Calculated properties

| crystal | symmetry | system | functional | remark | highest optical phonon frequency at Γ [1/cm] |
|---|---|---|---|---|---|
| BN (boron nitride) | No. 187 | two-dimensional crystal, 1 monolayer | rev-vdW-DF2 | without LO-TO splitting | 1343 |
| ClNZn2 | No. 160 | - | PET-OMat-S+D3(BJ) (machine-learned potential) | without LO-TO splitting | 581 |
| NiAs2 (nickel diarsenide) | No. 225 | - | PET-OMat-S (machine-learned potential) | without LO-TO splitting | 163 |
| Hf3N2Ti | No. 38 | - | GGA-PBEsol | without LO-TO splitting | 582 |
| Ba2F3H | No. 160 | - | GGA-PBEsol | without LO-TO splitting | 804 |
| AsGaInN | No. 156 | - | GGA-PBEsol | without LO-TO splitting | 538 |
| NbMo2 | P-3m1 | - | GGA-PBE | without LO-TO splitting | 232 |
| Mo3TaTi2 | No. 65 | - | EAM (force field) | without LO-TO splitting | 284 |
| ZnSiN2 (zinc silicon nitride) | No. 160 | - | GGA-PBEsol | without LO-TO splitting | 999 |
| MgSb2 | No. 11 | - | PET-OMat-S (machine-learned potential) | without LO-TO splitting | 234 |
| Hf2NiRu | No. 225 | - | SevenNet-l3i5 (machine-learned potential) | without LO-TO splitting | 115 |
| Ta2NbTe6 | C2/m | - | PET-MAD-S 1.6 (machine-learned potential) | without LO-TO splitting | 239 |
| C2SiTa | No. 186 | - | GGA-PBEsol | without LO-TO splitting | 731 |
| AlGaTe2 | No. 156 | - | PET-MAD-S 1.6+D3(BJ) (machine-learned potential) | without LO-TO splitting | 394 |
| NiRuSi2 | No. 4 | - | GGA-PBE | without LO-TO splitting | 425 |
| NiSiV | No. 216 | - | GGA-PBE | without LO-TO splitting | 322 |
| Mo2NbTi | No. 44 | - | MACE-MPA-0 (machine-learned potential) | without LO-TO splitting | 246 |
| HfN2Zr | No. 187 | - | PET-OMAD-S (machine-learned potential) | without LO-TO splitting | 636 |
| Ga2SeTe | No. 156 | - | PBE+D3(BJ) | without LO-TO splitting | 288 |
| AsIn6P3Sb2 | No. 8 | - | GGA-PBEsol | without LO-TO splitting | 299 |
| HfN2Ti | No. 187 | - | GGA-PBE | without LO-TO splitting | 665 |
| MgZnSe2 | P3m1 | - | MACE-MPA-0 (machine-learned potential) | without LO-TO splitting | 305 |
| C2HfSi | No. 156 | - | GGA-PBEsol | without LO-TO splitting | 782 |
| BrPTi2 | No. 187 | - | SevenNet-l3i5 (machine-learned potential) | doubtful: it relaxed to a cell whose proportions differ from the given one's by over 8%; without LO-TO splitting | 458 |
| LaAl2Pb2 | P-3m1 | - | GGA-PBE | without LO-TO splitting | 237 |
| As3Ga2In2Sb | No. 8 | - | PET-OMAD-S (machine-learned potential) | without LO-TO splitting | 245 |
| Pb5SSe2Te2 | No. 160 | - | PET-MAD-S 1.6 (machine-learned potential) | without LO-TO splitting | 205 |
| AsIn3PSb | No. 156 | - | SevenNet-0 (machine-learned potential) | without LO-TO splitting | 281 |
| Al2NiPt | No. 139 | - | GGA-PBEsol | without LO-TO splitting | 352 |
| Fe2PdRu | No. 123 | - | MACE-MPA-0 (machine-learned potential) | not the ground state; without LO-TO splitting | 210 |
| AlN6Sc5 | No. 12 | - | PET-MAD-S 1.6+D3(BJ) (machine-learned potential) | without LO-TO splitting | 697 |
| PdPtSi2 | No. 11 | - | GGA-PBE | without LO-TO splitting | 379 |